Simulation summary

Within MACE-MPA-0 (machine-learned potential), trigonal NbWCN [P3m1] (+0.75% biaxial strain in the (0001) plane) is found to have an elastic strain energy of 1.827 meV/atom and an avg. in-plane stress (+ = tension) of 3.584 GPa.
Within rigid-ion Morse (force field), gamma-Ca2SiO4 [Pnma] (-1.2% biaxial strain in the (010) plane) is found to have an elastic strain energy of 1.949 meV/atom and an avg. in-plane stress (+ = tension) of -1.896 GPa.
Within rigid-ion Morse (force field), Ge3SiO8 [P2] (-0.5% biaxial strain in the (001) plane) is found to have an elastic strain energy of 0.515 meV/atom and an avg. in-plane stress (+ = tension) of -1.829 GPa.
Within DFT (LDA), monoclinic TaSiC2 [Pm] (-2% biaxial strain in the (001) plane) (remark: doubtful) is found to have an elastic strain energy of 13.52 meV/atom.
Within GFN1-xTB (tight binding), trigonal Ge3Si [P3m1] (-1.5% uniaxial strain along [0001], other dimensions held) is found to have an elastic strain energy of 2.422 meV/atom and a uniaxial stress (tension positive) of -2.192 GPa.
orthorhombic NbWMoSi6 [Fmm2] (+2.4% biaxial strain in the (001) plane) was studied in PET-MAD-S 1.6 (machine-learned potential), where its elastic strain energy equals 22.21 meV/atom and its avg. in-plane stress (+ = tension) equals 10.32 GPa.
Within DFT (PBEsol), 8H-ZnS [P63mc] (-1% biaxial strain in the (10-10) plane) is found to have an elastic strain energy of 1.828 meV/atom and an avg. in-plane stress (+ = tension) of -1.380 GPa.
Within PET-OMat-S+D3(BJ) (machine-learned potential), Ge4SnSiN8 [R3m] (+1% biaxial strain in the (0001) plane, other dimensions held) is found to have an elastic strain energy of 3.629 meV/atom and an avg. in-plane stress (+ = tension) of 5.534 GPa.
orthorhombic Mg2Cd2SSeTe2 [Pmm2] (+0.5% biaxial strain in the (001) plane) was studied in DFT (r2SCAN), where its elastic strain energy equals 0.174 meV/atom and its avg. in-plane stress (+ = tension) equals 0.213 GPa.
Within PBE+D3(BJ), Zn5Se4Te [I-4m2] (+2% biaxial strain in the (100) plane) is found to have an elastic strain energy of 6.677 meV/atom and an avg. in-plane stress (+ = tension) of 2.188 GPa.
Within GFN1-xTB (tight binding), graphite (C) [P63/mmc] (-2.4% biaxial strain in the (0001) plane) is found to have an elastic strain energy of 49.62 meV/atom and an avg. in-plane stress (+ = tension) of -40.80 GPa.
wurtzite SiGe [P63mc] (+3.6% biaxial strain in the (0001) plane, other dimensions held) was studied in DFT (r2SCAN), where its elastic strain energy equals 34.88 meV/atom and its avg. in-plane stress (+ = tension) equals 6.855 GPa.